DFT results

Crystal	Symmetry	Case	Method	Remark	Result	experimental value
MgZn5Se2Te4	P3m1	-	rev-vdW-DF2	-	directionally averaged hole effective mass (harmonic mean) 0.281 m_e	-
Ba3CaSe4	P4/mmm	-	LDA	-	calculated direct gap Eg,dir 1.569 eV	-
Ag2HfCl6	R-3	-	GW (G0W0@r2SCAN)	-	calculated direct gap Eg,dir 5.390 eV	-
Ca2Ge3O8	C2/m	-	HSE06	-	calculated direct gap Eg,dir 5.407 eV	-
zirconium disulphide	Pmmn	-	LDA	doubtful: it includes the strain energy of another functional's geometry	formation energy from the elements -1.55 eV atom⁻¹	ZrS2 (hexagonal, P-3m1): formation enthalpy = -577.4 kJ/mol, or -1.995 eV/atom (298 K)
MgHgZnCdS4	Cm	-	HSE06	-	formation energy from the elements -0.85 eV atom⁻¹	-
TaCoSi	P-42m	-	PET-OMat-S (machine-learned potential)	-	polycrystalline transverse sound velocity 2.874 km s⁻¹; Debye temperature from elastic constants 385.9 K	-
Ba3FeSn2O9	P-3m1	-1.6% uniaxial strain along [11-20]	optPBE-vdW	-	atomic volume 14.0 Å³/atom	-